Q: What does r2SCAN meta-GGA give for the (001) tetragonal AuInTe2 surface (I-42m, no. 121) (6.9 Å thick film)?
A: The ionization energy is 5.9 eV.

Task: estimate the HSE06 hybrid DFT result for the (110) orthorhombic MgCdTe2 surface (Pmc21, no. 26) (15.8 Å thick film).
Answer: ionization energy 6.1 eV

Q: What does r2SCAN+rVV10 give for a two-dimensional crystal of rhombohedral CaGe2As2 (R-3m, no. 166) (3L)?
A: The ionization energy is 3.9 eV.

Q: What does PBEsol+D3 give for the (11-20) trigonal In4NP3 surface (P3m1, no. 156) (6.0 Å thick film)?
A: The ionization energy is 5.1 eV.

Task: estimate the DFT (PBEsol) result for the (100) monoclinic Cd2Zn3S5 surface (C2, no. 5) (8.8 Å thick film).
Answer: ionization energy 5.6 eV

Task: estimate the r2SCAN meta-GGA result for the (010) surface of Na2TlAs (P21/m) (9.1 Å film).
Answer: ionization energy 3.3 eV

Task: estimate the r2SCAN+rVV10 result for the (110) cubic Rb2KCoH6 surface (Fm-3m, no. 225) (8.8 Å thick film).
Answer: ionization energy 3.0 eV

Q: What does HSE06 hybrid DFT give for the (100) tetragonal Li4OBr2 surface (I4/mmm, no. 139) (5.8 Å thick film)?
A: The ionization energy is 6.5 eV.